Crystal  Space group  Functional  Result
Ni3InSnSe2  R-3m, no. 166  DFT (PBEsol)  rise of the phonon-limited resistivity with temperature at 300 K 0.36 % per K
Ba2Bi  I4/mmm  linear response in PBEsol  electron-phonon coupling λ 0.51